surface reaction Al(CH3)3(a) → Al(CH3)2(a) + CH3(a) on Al-terminated Al3Ti(110) with Ti preadsorbed at 17.9 atoms nm⁻², in-plane cell area 1.4 nm² by RPBE//rev-vdW-DF2 (remark: the surface itself rearranges; the program warned about an electronic state; no saddle was found on the path) => barrier along the proposed path, relative to the gas-phase reactant -1.85 eV
MoO2I2* → MoO2I* + I* on Mo(321) precovered with 16.2 B/nm², in-plane cell area 1.11 nm² by RPBE//rev-vdW-DF2 (remark: the search may have missed a lower arrangement of the layer; no saddle was found on the path; the top lies below the separated reactants or products) => barrier along the proposed path, relative to the gas-phase reactant -1.82 eV, adsorbate-induced change in the proposed pathway's maximum energy with respect to the clean surface (gas reference) 2.84 eV
the reaction Si3H8* → SiH3SiH2* + SiH3* on Si-terminated tetragonal MoSi2(112) precovered with 14.5 F per nm², 1.24 nm² cell by r2SCAN+rVV10//rev-vdW-DF2 (remark: the same calculation in rev-vdW-DF2 missed its lab check on clean surfaces' barriers; the layer has a lower arrangement that the search missed; the surface itself rearranges; counts from the reactant's rearranged layer; may include a further rebuilding of the surface; no saddle, and the path may rise further) => barrier along the proposed path, relative to the gas-phase reactant 2.19 eV
dissociation of adsorbed SiBrI3 into adsorbed SiBrI2 and adsorbed I on the Si-terminated (021) surface of ZrSi2 (c < a < b setting) by r2SCAN+rVV10//rev-vdW-DF2 (remark: the same calculation in rev-vdW-DF2 missed its lab check; no saddle, as the path falls straight to the products; the top lies below the separated reactants or products) => barrier along the proposed path, relative to the gas-phase reactant -0.82 eV
C54-TiSi2(111) surface step SiH4(a) → SiH3(a) + H(a) (Si-terminated, 3.7 N(CH3)2/nm² preadsorbed), in-plane cell area 1.36 nm² by rev-vdW-DF2 (remark: this method missed its lab check on clean surfaces' barriers; the barrier may be far too high, as the top wasn't joined to the reactant; any barrier to entering the layer is left out; no saddle, as the path falls straight to the products) => barrier along the proposed path, relative to the gas-phase reactant 0.25 eV
AlHF2* dissociation to AlHF* + F* at the (111) surface of iridium by rev-vdW-DF2 (remark: this method missed its lab check; no saddle was found on the path; the top lies below the separated reactants or products) => barrier along the proposed path, relative to the gas-phase reactant -1.50 eV
the reaction SiH3CH3* → SiH2CH3* + H* on Si-terminated tetragonal WSi2(112) precovered with 18.5 W per nm², 1.24 nm² cell by r2SCAN+rVV10//rev-vdW-DF2 (remark: the same calculation in rev-vdW-DF2 missed its lab check on clean surfaces' barriers; the barrier may be far too high, as the path may not begin at the reactant's lowest pose; the layer is metastable; the barrier may be far too high, as the top wasn't joined to the reactant; no saddle, as the path falls straight to the products) => barrier along the proposed path, relative to the gas-phase reactant -2.63 eV
surface reaction RhH(CO)4_ads → RhH(CO)3_ads + CO_ads on Rh(111) with an O precoverage of 7.9 × 10¹⁴ atoms/cm², in-plane cell area 1.01 nm² by r2SCAN+rVV10//rev-vdW-DF2 (remark: the same calculation in rev-vdW-DF2 missed its lab check on clean surfaces' barriers; the layer rearranges into a higher form than its reference, and a lower one may exist; the search may have missed a lower arrangement of the layer; no saddle, and the path may rise further; the slab's lower magnetic state isn't used) => barrier along the proposed path, relative to the gas-phase reactant -2.03 eV